First-principles data

- α-cristobalite SiO2(101) at a surface fluorine density of 4.9 nm⁻², etch step (*O)2SiF2 + F(g) → (*O)SiF3 + *O• (F• breaking the Si-O back bond, from the Si side; once the site has reacted with 1 HF), 1.63 nm² cell: RPBE//r²SCAN+rVV10 (remark: r2SCAN+rVV10 missed its lab check on barriers; a barrierless path may exist; a structure isn't fully relaxed; semilocal DFT tends to lower or remove radicals' barriers) transition-state energy relative to the separated reactants -0.21 eV